chalcopyrite CdSiP₂
functional: r2SCAN+D3(BJ)
average volume per atom: 21 Å3/atom

TiMo2Pt in F-43m
functional: r²SCAN
mass density: 11.63 g cm⁻³
mean distance to the closest neighbouring atom: 2.722 Å
lattice parameter a: 6.285 Å
mean bond length between the Pt site and its 8 nearest neighbours: 2.722 Å

tetragonal Sr₂CdSe₂F₂ in P4̄m2, tetragonal, in the Ba₂CdSe₂F₂ lattice
functional: GGA-PBEsol
calculated band gap: 1.5 eV

HfTiSn2C4 in P3m1
functional: HSE
lowest ω_opt(Γ) (< 0 if imaginary): 66.20 1/cm